AgZnCoF₆ (No. 9); r²SCAN+U; ΔE_hull: 34 meV atom⁻¹; density: 4.78 g/cm^3